First-principles data

Crystal; Symmetry; Case; Functional; Result
chalcopyrite beryllium silicon nitride; -; uniaxially strained by +1.6% along [001], zero transverse strain; GGA-PBEsol; "mean nearest-neighbour distance 1.760 Å; distance from beryllium to the closest atom in its first coordination shell 1.777 Å; longest Be bond length in the first coordination shell 1.777 Å"
cubic Na3SbSe4; I-43m; +2.4% biaxial strain in the (001) plane, other dimensions held; GGA-PBE; "mean nearest-neighbour distance 2.758 Å; distance from antimony to the closest atom in its first coordination shell 2.523 Å; longest Sb bond length in the first coordination shell 2.523 Å"
MgCd2Se3; No. 36; fixed MgCd2S3 cell; r²SCAN; "mean nearest-neighbour distance 2.482 Å; mean bond length between the Se site and its 4 nearest neighbours 2.515 Å"
tin disulfide; No. 87; uniaxially strained by +1.5% along [001], zero transverse strain; GGA-PBEsol; "mean nearest-neighbour distance 2.546 Å; distance from sulfur to the closest atom in its first coordination shell 2.530 Å; longest S bond length in the first coordination shell 2.617 Å"
La2AlLuO6; Pm; +1.6% biaxial strain in the (001) plane, other dimensions held; GGA-PBE; "mean nearest-neighbour distance 2.049 Å; distance from lanthanum to the closest atom in its first coordination shell 2.345 Å; longest La bond length in the first coordination shell 2.609 Å"
Sc6NiTe2; No. 189; uniaxially strained by -2.4% along [11-20], zero transverse strain; GGA-PBEsol; "mean nearest-neighbour distance 2.773 Å; distance from nickel to the closest atom in its first coordination shell 2.566 Å; longest Ni bond length in the first coordination shell 2.634 Å"
Pb2HfSnO6; No. 25; uniaxially strained by +1.6% along [100], zero transverse strain; GGA-PBEsol; "mean nearest-neighbour distance 2.137 Å; distance from tin to the closest atom in its first coordination shell 2.019 Å; longest Sn bond length in the first coordination shell 2.136 Å"
TiMoAl; No. 156; fixed TiCoAl cell; GGA-PBE; "mean nearest-neighbour distance 2.592 Å; mean bond length between the Mo site and its 12 nearest neighbours 2.726 Å"
CaCl2; -; sheet, +1.5% uniaxial strain in its plane, at right angles to a shortest lattice vector; GGA-PBEsol; "mean nearest-neighbour distance 2.725 Å; out-of-plane distance between the outermost atoms 2.758 Å; distance from chlorine to the closest atom in its first coordination shell 2.725 Å; longest Cl bond length in the first coordination shell 2.740 Å; in-plane transverse strain -0.311 %"
Zn3B2Ge3C2; No. 187; fixed Hg3B2Ge3C2 cell; GGA-PBE; "mean nearest-neighbour distance 2.149 Å; average Zn-site bond length (first coordination sphere) 3.245 Å"
Ga3AlN3P; P3m1; +1.5% biaxial strain in the (0001) plane, other dimensions held; GGA-PBE; "mean nearest-neighbour distance 2.005 Å; distance from nitrogen to the closest atom in its first coordination shell 1.903 Å; longest N bond length in the first coordination shell 2.063 Å"
AgNaHI; No. 99; fixed KNaHI cell; GGA-PBE; "mean nearest-neighbour distance 2.492 Å; mean bond length between the Ag site and its 4 nearest neighbours 2.978 Å"
ruthenium monosilicide; No. 198; fixed NiSi cell; GGA-PBE; "mean nearest-neighbour distance 2.329 Å; mean bond length between the Ru site and its 7 nearest neighbours 2.423 Å"
1T-titanium ditelluride; No. 164; fixed ZrTe2 cell; PBE+D3(BJ); "mean nearest-neighbour distance 2.792 Å; mean bond length between the Ti site and its 6 nearest neighbours 2.792 Å"
In3Al5N8; P3m1; +2.25% shear strain between [1-100] and [0001]; GGA-PBEsol; "mean nearest-neighbour distance 1.940 Å; distance from aluminum to the closest atom in its first coordination shell 1.872 Å; longest Al bond length in the first coordination shell 1.968 Å"
Na2CoRuO4; No. 12; (100)-plane biaxial strain: +2.4%, cell clamped out of plane; GGA-PBE; "mean nearest-neighbour distance 2.151 Å; distance from cobalt to the closest atom in its first coordination shell 2.118 Å; longest Co bond length in the first coordination shell 2.184 Å"
Fe3Pd; No. 166; fixed Fe3Co cell; DFT-LDA; "mean nearest-neighbour distance 2.387 Å; mean bond length between the Pd site and its 8 nearest neighbours 2.389 Å"
ordered Cd0.8Hg0.2Te; No. 160; (0001)-plane biaxial strain: +1.6%, cell clamped out of plane; GGA-PBEsol; "mean nearest-neighbour distance 2.836 Å; distance from cadmium to the closest atom in its first coordination shell 2.833 Å; longest Cd bond length in the first coordination shell 2.847 Å"
Hf2TiVO8; P2; +2.4% uniaxial strain along [010], other dimensions held; GGA-PBEsol; "mean nearest-neighbour distance 1.956 Å; distance from hafnium to the closest atom in its first coordination shell 2.055 Å; longest Hf bond length in the first coordination shell 2.093 Å"
Na2CoGeO4; No. 31; (100)-plane biaxial strain: +2%, cell clamped out of plane; GGA-PBEsol; "mean nearest-neighbour distance 1.926 Å; distance from germanium to the closest atom in its first coordination shell 1.772 Å; longest Ge bond length in the first coordination shell 1.800 Å"
scandium phosphide; No. 225; fixed ScAs cell; r²SCAN; "mean nearest-neighbour distance 2.740 Å; mean bond length between the P site and its 6 nearest neighbours 2.740 Å"
CoPt3Cu2; No. 156; (11-20)-plane biaxial strain: -4.5%, cell clamped out of plane; GGA-PBEsol; "mean nearest-neighbour distance 2.461 Å; distance from cobalt to the closest atom in its first coordination shell 2.367 Å; longest Co bond length in the first coordination shell 2.681 Å"
GST; No. 8; (001)-plane biaxial strain: -3%, cell clamped out of plane; GGA-PBEsol; "mean nearest-neighbour distance 2.848 Å; distance from germanium to the closest atom in its first coordination shell 2.757 Å; longest Ge bond length in the first coordination shell 3.155 Å"
tungsten disulfide; -; freestanding sheet, isotropic in-plane strain of +3%; GGA-PBE; "mean nearest-neighbour distance 2.442 Å; out-of-plane distance between the outermost atoms 3.081 Å; distance from sulfur to the closest atom in its first coordination shell 2.442 Å; longest S bond length in the first coordination shell 2.442 Å"
Hg3CdS2Te2; No. 123; fixed Pb3CdS2Te2 cell; GGA-PBE; "mean nearest-neighbour distance 2.910 Å; mean bond length between the Hg site and its 6 nearest neighbours 3.163 Å"
Ta2WMo2; No. 12; (001)-plane biaxial strain: +1.5%, cell clamped out of plane; GGA-PBEsol; "mean nearest-neighbour distance 2.770 Å; distance from molybdenum to the closest atom in its first coordination shell 2.764 Å; longest Mo bond length in the first coordination shell 2.797 Å"
In2Ga2PBi3; No. 25; fixed In2Al2PBi3 cell; GGA-PBEsol; "mean nearest-neighbour distance 2.619 Å; average Ga-site bond length (first coordination sphere) 2.401 Å"
Zn2SnGeO6; R3; +1.6% biaxial strain in the (0001) plane, other dimensions held; GGA-PBEsol; "mean nearest-neighbour distance 1.966 Å; distance from zinc to the closest atom in its first coordination shell 2.005 Å; longest Zn bond length in the first coordination shell 2.026 Å"
AuScCl4; No. 12; fixed AuInCl4 cell; PBE+D3(BJ); "mean nearest-neighbour distance 2.527 Å; mean bond length between the Sc site and its 6 nearest neighbours 2.514 Å"
nickel monoaluminide; No. 166; fixed PtAl cell; GGA-PBEsol; "mean nearest-neighbour distance 2.623 Å; mean bond length between the Ni site and its 12 nearest neighbours 2.759 Å"
In3Ga2PAs4; No. 44; applied [001]–[010] shear of +2.25%; GGA-PBE; "mean nearest-neighbour distance 2.559 Å; distance from phosphorus to the closest atom in its first coordination shell 2.463 Å; longest P bond length in the first coordination shell 2.600 Å"
GeBi2S2Te2; -; sheet, +3.2% uniaxial strain in its plane, at right angles to a shortest lattice vector, other dimensions held; GGA-PBEsol; "mean nearest-neighbour distance 2.825 Å; out-of-plane distance between the outermost atoms 10.52 Å; distance from sulfur to the closest atom in its first coordination shell 2.529 Å; longest S bond length in the first coordination shell 2.763 Å"